{"compound": "zinc blende Zn0.67Mg0.33O with Zr on 4.17% of the cation sites and compensating vacancies on 4.17% of the cation sites", "system": "stress-free, one quasi-random Zn28Mg16Zr2O48 cell", "method": "r²SCAN+rVV10", "average Bader charge per Zn atom [e]": 1.26, "average Bader charge per Mg atom [e]": 1.73, "average Bader charge per Zr atom [e]": 2.59, "average Bader charge per O atom [e]": -1.42}
{"compound": "rock salt ZnO with Ge on 2.08% of the cation sites and compensating vacancies on 2.08% of the cation sites", "system": "stress-free, one quasi-random Zn46GeO48 cell", "method": "r²SCAN+rVV10", "average Bader charge per Zn atom [e]": 1.34, "average Bader charge per Ge atom [e]": 2.48, "average Bader charge per O atom [e]": -1.33}